Relaxed structures from a DFT study of interstitial H at the (011) twin boundary in monoclinic HfO2

They can include metastable forms and reference structures, such as a clean host or a free molecule. Learned potentials proposed many of the starting structures, and made any amorphous part.

A periodic cell (HHf80O160, charge +1), relaxed in r2SCAN:
241
Lattice="-3.3708 10.3634 -10.4455 3.3708 10.3634 10.4455 14.469 0 5.2227" pbc="T T T"
Hf -2.472 10.678 -8.792
O -0.776 9.496 -8.609
O 3.375 11.208 -7.015
O -1.723 11.259 -6.966
Hf 0.006 10.136 -6.72
Hf 5.105 10.14 -6.739
Hf 2.21 12.726 -6.306
O -1.188 8.642 -6.017
O 3.941 8.625 -6.026
O -1.194 13.829 -6.007
O 0.636 6.434 -5.325
O 0.633 11.613 -5.319
O 5.75 11.607 -5.33
O 1.131 9.101 -5.101
O 6.261 9.101 -5.103
O 1.13 14.27 -5.115
O 2.953 6.899 -4.401
O 2.948 12.078 -4.408
O 8.05 12.094 -4.394
Hf -0.447 7.985 -4.12
Hf 4.673 7.984 -4.125
Hf -0.446 13.159 -4.12
Hf 4.675 13.151 -4.135
Hf 1.77 5.393 -3.689
Hf 1.774 10.573 -3.686
Hf 6.887 10.574 -3.688
Hf 1.785 15.721 -3.733
O 3.5 9.492 -3.417
O 8.623 9.506 -3.417
O 3.51 14.658 -3.428
O 0.195 6.508 -2.713
O 5.308 6.506 -2.717
O 0.198 11.687 -2.71
O 5.316 11.687 -2.715
O 10.409 11.728 -2.665
O 0.206 16.825 -2.746
O 0.688 3.834 -2.487
O 0.691 9.021 -2.49
O 5.811 9.018 -2.494
O 10.918 9.031 -2.515
O 0.695 14.194 -2.498
O 5.818 14.194 -2.493
O 2.504 6.035 -1.787
O 7.615 6.028 -1.781
O 2.514 11.221 -1.79
O 7.619 11.208 -1.778
O 2.544 16.372 -1.832
Hf 4.226 4.958 -1.515
Hf 4.237 10.137 -1.515
Hf 9.338 10.14 -1.498
Hf 4.268 15.297 -1.519
Hf 1.34 17.774 -1.169
Hf 1.326 2.377 -1.065
Hf 6.444 7.546 -1.078
Hf 1.333 7.551 -1.077
Hf 11.565 7.553 -1.075
Hf 1.34 12.727 -1.079
Hf 6.455 12.725 -1.075
Hf 11.539 12.772 -1.033
O 3.055 3.442 -0.803
O 3.058 8.629 -0.807
O 8.177 8.619 -0.811
O 3.062 13.815 -0.804
O 8.18 13.804 -0.803
H 1.481 19.686 -0.152
O 4.873 6.43 -0.106
O 9.991 6.432 -0.108
O 4.876 11.613 -0.103
O 9.981 11.613 -0.079
O 4.86 16.798 -0.11
O 0.25 3.921 0.125
O 5.368 3.92 0.117
O 0.253 9.105 0.121
O 5.371 9.101 0.117
O 10.485 9.103 0.116
O 0.25 14.295 0.116
O 5.377 14.284 0.12
O 10.477 14.291 0.136
O 0.503 19.557 0.064
O 2.07 1.74 0.842
O 2.069 6.907 0.823
O 7.183 6.91 0.825
O 12.3 6.903 0.817
O 2.072 12.088 0.822
O 7.18 12.092 0.832
O 12.29 12.099 0.848
O 2.08 17.226 0.773
O 7.176 17.273 0.824
Hf 3.809 2.811 1.101
Hf 8.904 2.802 1.096
Hf 3.793 7.985 1.094
Hf 8.909 7.981 1.097
Hf 3.797 13.162 1.097
Hf 8.901 13.166 1.111
Hf 3.776 18.343 1.108
Hf 8.906 18.344 1.096
Hf 0.893 5.398 1.535
Hf 6.012 5.396 1.529
Hf 11.124 5.392 1.531
Hf 0.897 10.575 1.534
Hf 6.01 10.571 1.534
Hf 11.122 10.574 1.544
Hf 0.905 15.745 1.537
Hf 6.01 15.759 1.534
Hf 11.121 15.763 1.542
O 2.62 4.315 1.806
O 7.738 4.318 1.799
O 12.849 4.315 1.807
O 2.621 9.497 1.806
O 7.739 9.499 1.802
O 12.848 9.497 1.81
O 2.619 14.666 1.816
O 7.739 14.688 1.81
O 12.841 14.671 1.821
O 4.438 1.325 2.51
O 9.55 1.328 2.506
O 4.439 6.511 2.502
O 9.552 6.51 2.505
O 4.437 11.694 2.51
O 9.547 11.697 2.522
O 4.436 16.877 2.507
O 9.562 16.886 2.52
O 4.933 3.838 2.727
O 10.045 3.839 2.73
O 4.932 9.024 2.727
O 10.045 9.023 2.732
O 4.934 14.207 2.733
O 10.045 14.21 2.743
O 4.928 19.384 2.734
O 10.064 19.388 2.74
O 1.635 6.045 3.432
O 6.746 6.033 3.433
O 11.86 6.037 3.433
O 1.634 11.223 3.434
O 6.745 11.216 3.437
O 11.856 11.214 3.447
O 1.647 16.418 3.421
O 6.75 16.403 3.436
O 11.875 16.419 3.449
Hf 3.355 4.96 3.699
Hf 8.472 4.959 3.703
Hf 13.585 4.963 3.707
Hf 3.358 10.143 3.705
Hf 8.47 10.14 3.71
Hf 13.586 10.141 3.711
Hf 3.364 15.322 3.711
Hf 8.475 15.325 3.714
Hf 13.574 15.299 3.703
Hf 10.684 2.376 4.143
Hf 5.575 7.55 4.134
Hf 10.689 7.551 4.143
Hf 5.574 12.729 4.144
Hf 5.581 17.911 4.148
Hf 10.709 17.932 4.148
Hf 10.681 12.726 4.151
O 7.306 3.437 4.406
O 12.411 3.447 4.419
O 2.184 8.629 4.419
O 7.297 8.628 4.418
O 12.414 8.626 4.417
O 2.181 13.819 4.423
O 7.299 13.809 4.419
O 12.407 13.804 4.421
O 12.519 18.999 4.461
O 4.004 6.426 5.107
O 9.114 6.43 5.115
O 14.227 6.433 5.122
O 4 11.613 5.122
O 9.111 11.61 5.128
O 14.23 11.619 5.122
O 9.155 16.803 5.117
O 14.233 16.824 5.102
O 14.213 1.246 5.151
O 9.612 3.918 5.339
O 4.497 9.101 5.336
O 9.606 9.1 5.346
O 4.497 14.284 5.344
O 9.603 14.284 5.35
O 6.311 6.896 6.037
O 11.423 6.908 6.046
O 6.31 12.077 6.048
O 11.418 12.092 6.057
O 11.434 17.292 6.083
Hf 13.138 2.817 6.322
Hf 2.926 7.976 6.305
Hf 8.036 7.978 6.314
Hf 13.149 7.986 6.319
Hf 2.921 13.171 6.315
Hf 8.031 13.161 6.321
Hf 13.149 13.161 6.322
Hf 13.123 18.317 6.348
Hf 10.251 5.397 6.747
Hf 5.14 10.566 6.75
Hf 10.248 10.572 6.758
Hf 10.246 15.741 6.766
O 11.976 4.327 7.029
O 6.851 9.479 7.043
O 11.973 9.497 7.029
O 6.862 14.673 7.032
O 11.983 14.688 7.024
O 8.679 6.506 7.726
O 13.789 6.517 7.735
O 3.564 11.688 7.732
O 8.665 11.688 7.739
O 13.79 11.692 7.732
O 13.797 16.868 7.73
O 4.049 8.979 7.94
O 14.285 3.857 7.965
O 9.161 9.02 7.96
O 14.286 9.025 7.956
O 9.177 14.202 7.953
O 14.288 14.202 7.955
O 10.98 6.036 8.66
O 5.856 11.213 8.668
O 10.98 11.212 8.661
Hf 12.707 4.968 8.934
Hf 7.594 10.148 8.931
Hf 12.71 10.139 8.928
Hf 12.713 15.317 8.936
Hf 9.813 7.548 9.366
Hf 14.927 7.552 9.365
Hf 9.815 12.728 9.368
Hf 14.93 12.731 9.366
O 11.534 8.628 9.642
O 11.543 13.801 9.635
O 6.321 8.69 9.679
O 13.354 6.433 10.348
O 8.239 11.611 10.345
O 13.355 11.612 10.341
O 8.695 9.092 10.562
O 13.845 9.101 10.566
O 13.848 14.283 10.567
O 15.667 6.903 11.271
O 10.547 12.086 11.271
O 15.667 12.087 11.268
Hf 9.379 10.57 11.977
Hf 14.483 10.579 11.963
O 11.11 9.494 12.25
O 16.216 9.5 12.242
O 15.231 11.221 13.873
Hf 16.954 10.183 14.101

A periodic cell (HHf80O160, charge +1), relaxed in r2SCAN:
241
Lattice="-3.3708 10.3634 -10.4455 3.3708 10.3634 10.4455 14.469 0 5.2227" pbc="T T T"
Hf -2.588 10.466 -8.983
O -1.804 11.19 -7.11
O 3.334 11.197 -7.114
Hf -0.061 10.141 -6.848
Hf 5.063 10.123 -6.844
O -1.222 8.609 -6.162
O 3.885 8.611 -6.143
O -1.231 13.788 -6.136
O 0.585 6.419 -5.439
O 0.588 11.598 -5.438
O 5.705 11.597 -5.434
O 1.079 9.091 -5.216
O 6.195 9.085 -5.213
O 1.084 14.268 -5.218
O 2.892 6.896 -4.511
O 2.899 12.075 -4.506
O 8.016 12.063 -4.511
Hf -0.488 7.971 -4.24
Hf 4.621 7.968 -4.239
Hf -0.49 13.149 -4.233
Hf 4.629 13.152 -4.23
Hf 1.725 5.386 -3.811
Hf 1.725 10.556 -3.798
Hf 6.834 10.553 -3.799
Hf 1.725 15.737 -3.796
O 3.452 9.482 -3.528
O 8.567 9.478 -3.524
O 3.454 14.665 -3.527
O 0.15 6.496 -2.827
O 5.26 6.493 -2.825
O 0.152 11.675 -2.824
O 5.266 11.677 -2.824
O 10.365 11.671 -2.82
O 0.152 16.859 -2.821
O 0.647 3.83 -2.607
O 0.648 9.005 -2.603
O 5.761 9.005 -2.602
O 10.875 9.008 -2.601
O 0.646 14.186 -2.603
O 5.762 14.188 -2.599
O 2.457 6.017 -1.9
O 7.569 6.018 -1.894
O 2.46 11.198 -1.895
O 7.568 11.2 -1.893
O 2.455 16.372 -1.886
Hf 4.182 4.951 -1.633
Hf 4.186 10.126 -1.623
Hf 9.281 10.128 -1.612
Hf 4.186 15.305 -1.621
Hf 1.273 2.391 -1.244
Hf 1.29 7.538 -1.191
Hf 6.4 7.537 -1.193
Hf 11.519 7.523 -1.179
Hf 1.289 12.714 -1.187
Hf 6.398 12.719 -1.184
Hf 11.502 12.71 -1.159
Hf 1.288 17.888 -1.187
O 3.034 3.417 -0.893
O 3.016 8.609 -0.916
O 8.128 8.61 -0.915
O 3.018 13.787 -0.918
O 8.13 13.79 -0.915
O 4.834 6.42 -0.212
O 9.942 6.414 -0.207
O 4.828 11.598 -0.21
O 9.933 11.593 -0.2
O 4.823 16.788 -0.208
O 0.234 3.889 0.017
O 5.371 3.932 0.005
O 0.213 9.08 0.011
O 5.325 9.088 0.013
O 10.44 9.086 0.01
O 0.21 14.263 0.01
O 5.323 14.272 0.011
O 10.435 14.265 0.013
O 0.192 19.424 0.017
O 2.037 6.879 0.711
O 7.147 6.91 0.714
O 12.253 6.893 0.713
O 2.023 12.073 0.718
O 7.134 12.075 0.72
O 12.249 12.073 0.728
O 2.012 17.275 0.732
O 7.135 17.257 0.717
O 1.964 1.857 0.864
Hf 3.914 2.837 0.992
Hf 8.867 2.786 0.989
Hf 3.756 7.971 0.989
Hf 8.875 7.976 0.992
Hf 3.75 13.148 0.988
Hf 8.857 13.15 0.996
Hf 3.748 18.334 0.981
H 1.591 2.622 1.344
Hf 0.856 5.394 1.423
Hf 5.999 5.415 1.431
Hf 11.077 5.376 1.422
Hf 0.854 10.557 1.422
Hf 5.965 10.56 1.428
Hf 11.078 10.556 1.433
Hf 0.85 15.736 1.424
Hf 5.962 15.743 1.426
Hf 11.079 15.737 1.427
O 2.587 19.915 1.644
O 2.574 4.248 1.703
O 7.706 4.311 1.695
O 12.809 4.305 1.693
O 2.579 9.478 1.696
O 7.694 9.485 1.699
O 12.807 9.482 1.691
O 2.582 14.672 1.687
O 7.687 14.665 1.698
O 12.805 14.662 1.695
O 4.406 1.338 2.401
O 9.51 1.315 2.401
O 4.397 6.492 2.401
O 9.512 6.499 2.404
O 4.391 11.676 2.402
O 9.504 11.679 2.408
O 4.389 16.866 2.397
O 9.504 16.858 2.398
O 4.919 3.843 2.614
O 10.009 3.825 2.625
O 4.888 9.005 2.628
O 10.003 9.008 2.626
O 4.886 14.187 2.623
O 9.998 14.189 2.625
O 4.871 19.379 2.616
O 10.002 19.369 2.62
O 1.6 6.019 3.318
O 6.716 6.035 3.331
O 11.815 6.017 3.329
O 1.585 11.197 3.328
O 6.699 11.202 3.335
O 11.814 11.196 3.334
O 1.582 16.374 3.331
O 6.695 16.383 3.329
O 11.815 16.381 3.326
Hf 3.316 4.94 3.604
Hf 8.439 4.946 3.604
Hf 13.534 4.954 3.595
Hf 3.313 10.125 3.6
Hf 8.424 10.127 3.603
Hf 13.543 10.125 3.598
Hf 3.315 15.308 3.595
Hf 8.421 15.304 3.601
Hf 13.54 15.3 3.598
Hf 5.546 2.352 4.048
Hf 10.645 2.35 4.032
Hf 5.529 7.539 4.044
Hf 10.643 7.537 4.04
Hf 5.525 12.715 4.039
Hf 10.641 12.714 4.038
Hf 5.526 17.903 4.03
Hf 10.634 17.891 4.027
O 7.265 3.433 4.309
O 12.387 3.419 4.306
O 2.147 8.607 4.31
O 7.252 8.617 4.32
O 12.374 8.606 4.306
O 2.142 13.788 4.298
O 7.251 13.789 4.314
O 12.368 13.789 4.307
O 12.363 18.97 4.304
O 14.247 1.22 5.022
O 3.957 6.412 5.013
O 9.071 6.417 5.018
O 14.19 6.408 5.013
O 3.955 11.595 5.014
O 9.065 11.595 5.018
O 14.184 11.593 5.011
O 9.064 16.776 5.009
O 14.18 16.769 5.013
O 9.577 3.903 5.236
O 4.453 9.089 5.245
O 9.566 9.083 5.236
O 4.447 14.272 5.232
O 9.561 14.264 5.236
O 6.263 6.896 5.949
O 11.384 6.886 5.939
O 11.375 12.073 5.944
O 11.367 17.247 5.933
O 6.254 12.076 5.962
Hf 13.092 2.783 6.211
Hf 2.878 7.964 6.214
Hf 7.99 7.97 6.217
Hf 13.106 7.969 6.21
Hf 7.989 13.144 6.213
Hf 13.104 13.147 6.209
Hf 2.869 13.15 6.194
Hf 13.08 18.306 6.204
Hf 10.208 5.379 6.65
Hf 10.208 10.553 6.645
Hf 10.201 15.731 6.646
Hf 5.088 10.553 6.656
O 11.942 4.297 6.919
O 6.817 9.494 6.934
O 11.936 9.479 6.917
O 6.816 14.663 6.921
O 11.932 14.665 6.917
O 8.638 6.494 7.626
O 13.757 6.488 7.62
O 3.523 11.688 7.621
O 8.634 11.671 7.63
O 13.748 11.675 7.622
O 13.744 16.862 7.627
O 14.263 3.806 7.839
O 9.128 9.004 7.847
O 14.245 9 7.845
O 9.126 14.183 7.845
O 14.241 14.189 7.843
O 4.015 9.009 7.857
O 10.95 6.017 8.552
O 5.812 11.198 8.622
O 10.946 11.192 8.552
Hf 12.674 4.938 8.823
Hf 7.557 10.124 8.828
Hf 12.677 10.119 8.821
Hf 12.669 15.308 8.82
Hf 9.794 12.709 9.24
Hf 9.775 7.532 9.258
Hf 14.89 7.533 9.26
Hf 14.88 12.713 9.252
O 6.39 8.596 9.521
O 11.501 8.608 9.529
O 11.508 13.783 9.523
O 13.315 6.412 10.232
O 8.188 11.617 10.245
O 13.31 11.593 10.235
O 8.694 9.099 10.453
O 13.813 9.083 10.456
O 13.808 14.267 10.457
O 15.623 6.888 11.16
O 10.498 12.084 11.164
O 15.619 12.073 11.157
Hf 12.236 7.964 11.43
Hf 9.348 10.551 11.875
Hf 14.451 10.556 11.868
O 11.067 9.484 12.139
O 16.181 9.484 12.144
O 15.195 11.204 13.773
Hf 16.91 10.119 14.048

A periodic cell (HHf80O160, charge +1), relaxed in r2SCAN:
241
Lattice="-3.3708 10.3634 -10.4455 3.3708 10.3634 10.4455 14.469 0 5.2227" pbc="T T T"
Hf -2.432 10.623 -8.947
O -0.71 9.546 -8.674
O -1.697 11.271 -7.047
O 3.414 11.266 -7.046
Hf 0.025 10.188 -6.773
Hf 5.14 10.189 -6.769
O -1.158 8.682 -6.061
O 3.963 8.679 -6.056
O -1.145 13.868 -6.064
O 0.663 6.481 -5.36
O 0.668 11.661 -5.36
O 5.786 11.662 -5.36
O 1.158 9.147 -5.137
O 6.272 9.149 -5.131
O 1.165 14.332 -5.137
O 2.982 6.94 -4.444
O 2.984 12.126 -4.438
O 8.091 12.144 -4.428
Hf -0.416 8.034 -4.164
Hf 4.698 8.028 -4.163
Hf -0.409 13.216 -4.159
Hf 4.705 13.214 -4.159
Hf 1.788 5.445 -3.741
Hf 1.801 10.623 -3.727
Hf 6.921 10.628 -3.729
Hf 1.807 15.802 -3.721
O 8.648 9.554 -3.457
O 3.519 9.527 -3.437
O 3.531 14.723 -3.45
O 0.237 6.561 -2.75
O 5.345 6.551 -2.723
O 0.231 11.738 -2.748
O 5.346 11.743 -2.748
O 10.458 11.743 -2.746
O 0.233 16.921 -2.743
O 0.727 3.893 -2.526
O 0.73 9.068 -2.523
O 5.837 9.077 -2.523
O 10.955 9.076 -2.521
O 0.728 14.251 -2.525
O 5.845 14.253 -2.525
O 2.57 6.086 -1.852
O 7.64 6.075 -1.822
O 2.546 11.279 -1.832
O 7.651 11.257 -1.816
O 2.544 16.448 -1.822
Hf 4.266 4.904 -1.669
Hf 4.26 10.2 -1.553
Hf 9.389 10.204 -1.559
Hf 4.269 15.37 -1.549
Hf 1.356 2.407 -1.117
Hf 1.389 7.601 -1.123
Hf 6.512 7.628 -1.141
Hf 11.59 7.598 -1.113
Hf 1.368 12.783 -1.113
Hf 6.485 12.784 -1.115
Hf 11.603 12.784 -1.114
Hf 1.372 17.96 -1.11
O 3.095 3.478 -0.858
O 8.2 8.653 -0.876
O 8.216 13.853 -0.85
O 3.085 8.719 -0.789
O 3.093 13.857 -0.838
O 4.662 6.388 -0.08
O 10.002 6.48 -0.135
O 4.915 11.65 -0.131
O 10.031 11.662 -0.143
O 4.912 16.84 -0.137
O 0.297 3.971 0.084
O 5.421 3.972 0.055
H 3.685 6.258 0.138
O 0.305 9.147 0.094
O 5.402 9.121 0.105
O 10.479 9.142 0.09
O 0.289 14.332 0.087
O 5.405 14.326 0.085
O 10.523 14.335 0.079
O 0.292 19.515 0.09
O 7.115 6.946 0.746
O 2.11 1.777 0.787
O 2.214 6.892 0.751
O 12.323 6.957 0.788
O 2.103 12.13 0.789
O 7.227 12.141 0.786
O 12.335 12.136 0.788
O 2.107 17.316 0.791
O 7.22 17.319 0.79
Hf 3.839 2.841 1.049
Hf 8.95 2.842 1.064
Hf 8.926 8.013 1.058
Hf 3.826 13.218 1.063
Hf 8.954 13.219 1.056
Hf 3.832 18.394 1.061
Hf 3.825 8.171 1.153
Hf 0.942 5.433 1.499
Hf 11.158 5.442 1.501
Hf 0.897 10.648 1.504
Hf 6.06 10.646 1.504
Hf 11.159 10.62 1.493
Hf 0.928 15.807 1.499
Hf 6.048 15.804 1.496
Hf 11.164 15.805 1.497
Hf 6.052 5.399 1.552
O 2.68 4.369 1.761
O 7.774 4.361 1.78
O 12.888 4.374 1.776
O 7.76 9.526 1.758
O 12.884 9.542 1.771
O 2.621 9.573 1.816
O 2.652 14.724 1.774
O 7.778 14.731 1.76
O 12.889 14.729 1.77
O 4.477 1.384 2.471
O 9.589 1.379 2.477
O 4.487 6.603 2.49
O 9.57 6.557 2.467
O 9.589 11.735 2.464
O 4.47 11.751 2.482
O 4.474 16.924 2.475
O 9.589 16.922 2.475
O 4.972 3.893 2.697
O 10.084 3.89 2.701
O 4.959 9.12 2.73
O 10.073 9.059 2.687
O 10.087 14.248 2.685
O 4.967 14.258 2.694
O 4.97 19.436 2.698
O 10.083 19.434 2.702
O 1.684 6.102 3.387
O 6.789 6.081 3.41
O 11.895 6.087 3.403
O 1.655 11.287 3.412
O 6.794 11.274 3.386
O 11.895 11.257 3.397
O 6.786 16.448 3.397
O 11.895 16.446 3.405
O 1.665 16.453 3.401
Hf 3.396 5.015 3.68
Hf 8.522 5.003 3.689
Hf 13.626 5.012 3.675
Hf 3.38 10.224 3.717
Hf 8.513 10.182 3.665
Hf 13.625 10.186 3.673
Hf 3.391 15.372 3.67
Hf 8.513 15.371 3.663
Hf 13.625 15.374 3.673
Hf 5.614 2.41 4.115
Hf 10.73 2.416 4.111
Hf 5.61 7.605 4.125
Hf 10.728 7.601 4.111
Hf 5.611 12.786 4.104
Hf 10.734 12.779 4.096
Hf 5.612 17.96 4.104
Hf 10.725 17.963 4.11
O 7.338 3.494 4.384
O 12.458 3.495 4.381
O 2.225 8.686 4.392
O 7.338 8.678 4.381
O 12.458 8.672 4.382
O 7.344 13.846 4.359
O 2.217 13.867 4.392
O 12.454 13.852 4.374
O 12.452 19.035 4.382
O 14.266 1.298 5.09
O 4.039 6.481 5.094
O 9.16 6.48 5.086
O 14.31 6.489 5.091
O 4.035 11.675 5.1
O 9.157 11.653 5.071
O 14.257 11.661 5.087
O 9.149 16.842 5.091
O 14.264 16.844 5.09
O 9.65 3.969 5.312
O 9.651 9.149 5.304
O 4.532 9.155 5.323
O 4.532 14.332 5.303
O 9.653 14.332 5.286
O 6.352 6.952 6.011
O 11.471 6.954 6.01
O 6.359 12.116 5.992
O 11.455 12.141 6.01
O 11.457 17.326 6.019
Hf 8.095 13.173 6.24
Hf 13.19 2.853 6.285
Hf 2.961 8.032 6.295
Hf 8.078 8.03 6.287
Hf 13.192 8.033 6.287
Hf 2.955 13.219 6.29
Hf 13.179 13.22 6.281
Hf 13.19 18.399 6.285
Hf 10.295 5.442 6.724
Hf 5.181 10.622 6.731
Hf 10.298 10.614 6.719
Hf 10.296 15.805 6.705
O 6.888 14.687 6.95
O 12.025 4.369 6.991
O 6.901 9.537 6.998
O 12.025 9.546 6.993
O 12.015 14.737 6.985
O 8.719 6.556 7.697
O 13.844 6.562 7.692
O 3.603 11.743 7.703
O 8.72 11.725 7.687
O 13.816 11.751 7.7
O 13.823 16.927 7.701
O 14.34 3.894 7.913
O 4.097 9.07 7.928
O 9.216 9.065 7.917
O 14.326 9.076 7.927
O 9.225 14.217 7.872
O 14.318 14.258 7.922
O 11.032 6.085 8.624
O 5.916 11.267 8.624
O 11.029 11.255 8.624
Hf 12.757 5.01 8.894
Hf 7.643 10.183 8.895
Hf 12.754 10.185 8.905
Hf 12.748 15.371 8.895
Hf 9.856 7.596 9.334
Hf 14.969 7.604 9.339
Hf 9.867 12.765 9.33
Hf 14.959 12.794 9.341
O 6.467 8.675 9.607
O 11.582 8.673 9.606
O 11.585 13.851 9.601
O 13.399 6.482 10.306
O 8.286 11.66 10.304
O 13.392 11.663 10.314
O 8.778 9.149 10.53
O 13.891 9.151 10.537
O 13.885 14.338 10.537
O 15.707 6.954 11.235
O 10.594 12.134 11.234
O 15.699 12.145 11.246
Hf 12.316 8.031 11.51
Hf 9.42 10.618 11.945
Hf 14.533 10.623 11.949
O 11.145 9.544 12.219
O 16.259 9.549 12.22
O 15.267 11.264 13.854
Hf 16.993 10.186 14.123

A periodic cell (HHf80O160, charge +1), relaxed in r2SCAN:
241
Lattice="-3.3708 10.3634 -10.4455 3.3708 10.3634 10.4455 14.469 0 5.2227" pbc="T T T"
Hf -2.461 10.614 -8.89
O -0.768 9.489 -8.648
O -1.732 11.241 -7.029
O 3.372 11.221 -7.024
Hf 5.104 10.157 -6.755
Hf 0 10.15 -6.746
O 3.944 8.641 -6.044
O -1.183 8.655 -6.026
O -1.183 13.824 -6.039
O 0.639 6.453 -5.34
O 0.631 11.625 -5.341
O 5.742 11.628 -5.343
O 1.135 9.116 -5.117
O 6.269 9.12 -5.124
O 1.129 14.293 -5.123
O 2.956 6.917 -4.416
O 2.94 12.101 -4.416
O 8.062 12.08 -4.437
Hf -0.437 8.002 -4.131
Hf 4.678 7.999 -4.144
Hf -0.445 13.178 -4.137
Hf 4.664 13.171 -4.14
Hf 1.772 5.411 -3.705
Hf 1.774 10.587 -3.704
Hf 6.884 10.59 -3.7
Hf 1.776 15.754 -3.722
O 3.504 9.51 -3.437
O 8.598 9.488 -3.4
O 3.506 14.687 -3.442
O 0.197 6.524 -2.727
O 5.309 6.519 -2.733
O 0.201 11.706 -2.729
O 5.316 11.701 -2.731
O 10.424 11.704 -2.728
O 0.217 16.882 -2.732
O 0.69 3.858 -2.509
O 0.696 9.035 -2.506
O 5.809 9.031 -2.507
O 10.905 9.025 -2.467
O 0.697 14.217 -2.506
O 5.814 14.21 -2.508
O 2.506 6.049 -1.801
O 7.626 6.059 -1.805
O 2.511 11.228 -1.804
O 7.627 11.237 -1.804
O 2.531 16.386 -1.821
Hf 4.228 4.975 -1.529
Hf 4.234 10.15 -1.53
Hf 9.345 10.159 -1.501
Hf 4.257 15.318 -1.531
Hf 1.345 2.392 -1.09
Hf 1.334 7.562 -1.091
Hf 6.445 7.564 -1.088
Hf 11.576 7.562 -1.06
Hf 1.339 12.742 -1.096
Hf 6.455 12.743 -1.09
Hf 11.559 12.758 -1.083
Hf 1.386 17.866 -1.128
O 3.058 3.456 -0.818
O 3.06 8.638 -0.822
O 8.174 8.639 -0.813
O 3.069 13.817 -0.826
O 8.18 13.822 -0.817
O 4.872 6.445 -0.119
O 9.989 6.442 -0.102
O 4.881 11.624 -0.12
O 9.992 11.632 -0.11
O 4.88 16.803 -0.12
O 0.249 3.916 0.106
O 5.362 3.934 0.105
O 0.256 9.114 0.103
O 5.369 9.114 0.106
O 10.479 9.118 0.127
O 0.263 14.293 0.105
O 5.379 14.294 0.105
O 10.489 14.302 0.11
O 0.317 19.355 0.184
O 2.064 1.741 0.816
O 2.067 6.919 0.812
O 7.179 6.922 0.814
O 12.305 6.919 0.822
O 2.073 12.101 0.806
O 7.189 12.102 0.813
O 12.3 12.103 0.812
O 2.102 17.241 0.775
O 7.188 17.284 0.807
Hf 3.803 2.817 1.089
Hf 8.885 2.829 1.08
Hf 3.791 8 1.083
Hf 8.906 7.998 1.093
Hf 3.801 13.174 1.077
Hf 8.912 13.183 1.087
Hf 3.799 18.354 1.079
Hf 0.895 5.402 1.518
Hf 6 5.412 1.516
Hf 11.115 5.409 1.524
Hf 0.897 10.589 1.512
Hf 6.012 10.588 1.518
Hf 11.128 10.59 1.529
Hf 0.912 15.757 1.516
Hf 6.018 15.769 1.516
Hf 11.132 15.775 1.522
O 2.622 4.326 1.79
O 7.728 4.34 1.789
O 12.845 4.335 1.787
O 2.624 9.516 1.786
O 7.738 9.514 1.794
O 12.853 9.512 1.797
O 2.627 14.685 1.79
O 7.749 14.702 1.791
O 12.855 14.699 1.796
O 4.436 1.337 2.491
O 9.516 1.357 2.481
O 4.432 6.526 2.494
O 9.546 6.53 2.503
O 4.44 11.708 2.49
O 9.555 11.714 2.5
O 4.446 16.89 2.491
O 9.572 16.908 2.504
O 4.931 3.851 2.715
O 10.034 3.868 2.717
O 4.931 9.039 2.719
O 10.046 9.04 2.726
O 4.939 14.221 2.711
O 10.055 14.23 2.723
O 4.93 19.399 2.717
O 10.077 19.417 2.715
O 1.628 6.042 3.422
O 11.856 6.045 3.425
O 6.735 6.05 3.425
O 1.631 11.233 3.417
O 6.747 11.233 3.421
O 11.865 11.236 3.428
O 1.651 16.434 3.407
O 6.756 16.419 3.418
O 11.887 16.447 3.426
Hf 3.357 4.973 3.692
Hf 8.459 4.985 3.696
Hf 13.585 4.971 3.69
Hf 3.356 10.157 3.69
Hf 8.472 10.155 3.696
Hf 13.59 10.154 3.695
Hf 3.372 15.347 3.684
Hf 8.479 15.342 3.694
Hf 13.597 15.335 3.7
Hf 5.577 2.378 4.126
Hf 10.649 2.419 4.133
Hf 5.57 7.569 4.13
Hf 10.69 7.566 4.132
Hf 5.577 12.746 4.121
Hf 10.69 12.747 4.131
Hf 5.585 17.928 4.131
Hf 10.718 17.948 4.122
O 12.411 3.447 4.396
O 7.305 3.452 4.395
O 2.198 8.629 4.389
O 7.298 8.64 4.402
O 12.417 8.637 4.4
O 2.181 13.84 4.388
O 7.302 13.828 4.399
O 12.413 13.834 4.406
O 12.565 19.046 4.435
H 13.957 19.174 4.84
O 14.239 1.207 5.088
O 3.996 6.447 5.107
O 9.113 6.445 5.109
O 14.23 6.435 5.106
O 4.003 11.63 5.096
O 9.115 11.628 5.107
O 14.231 11.629 5.104
O 9.15 16.823 5.09
O 14.23 16.807 5.125
O 9.609 3.935 5.329
O 4.496 9.115 5.336
O 9.608 9.115 5.331
O 4.497 14.307 5.319
O 9.605 14.3 5.331
O 6.308 6.92 6.033
O 11.426 6.918 6.034
O 6.311 12.101 6.026
O 11.422 12.107 6.034
O 11.41 17.291 6.043
Hf 13.142 2.812 6.302
Hf 2.926 7.997 6.304
Hf 8.039 7.992 6.302
Hf 13.154 7.994 6.301
Hf 2.916 13.21 6.271
Hf 8.032 13.178 6.3
Hf 13.15 13.18 6.303
Hf 13.086 18.278 6.461
Hf 10.256 5.409 6.741
Hf 5.154 10.585 6.729
Hf 10.247 10.59 6.736
Hf 10.238 15.75 6.748
O 11.977 4.316 7.012
O 6.861 9.508 7.01
O 11.975 9.51 7.004
O 6.863 14.689 7.015
O 11.978 14.699 7.017
O 8.684 6.521 7.715
O 13.793 6.522 7.715
O 3.567 11.741 7.683
O 8.669 11.706 7.716
O 13.791 11.707 7.711
O 13.795 16.856 7.759
O 14.286 3.852 7.941
O 9.168 9.036 7.939
O 14.287 9.033 7.932
O 9.174 14.218 7.939
O 14.285 14.219 7.94
O 4.02 9.048 7.961
O 10.991 6.046 8.642
O 5.864 11.229 8.638
O 10.979 11.229 8.64
Hf 12.718 4.973 8.918
Hf 12.704 10.15 8.897
Hf 7.6 10.155 8.913
Hf 12.708 15.322 8.933
Hf 9.817 7.561 9.347
Hf 14.935 7.564 9.345
Hf 9.805 12.738 9.35
Hf 14.928 12.748 9.34
O 6.429 8.635 9.614
O 11.539 8.637 9.618
O 11.526 13.82 9.624
O 13.362 6.445 10.33
O 8.234 11.623 10.327
O 13.339 11.633 10.312
O 13.839 9.119 10.531
O 8.734 9.112 10.551
O 13.841 14.295 10.554
O 15.657 12.115 11.237
O 15.666 6.935 11.261
O 10.539 12.103 11.253
Hf 12.279 7.992 11.52
Hf 14.431 10.613 11.902
Hf 9.382 10.583 11.962
O 11.119 9.512 12.233
O 16.193 9.556 12.161
O 15.181 11.283 13.799
Hf 16.889 10.329 13.957
